According to MACE-MPA-0 (machine-learned potential), Ag₂Au₂SnPbO₄ (C2, no. 5) has a ΔH_f of -0.6 eV atom⁻¹. At the revTPSS level, TiMoZn₄ (F4̄3m, no. 216) shows a ΔH_f of -0.2 eV atom⁻¹.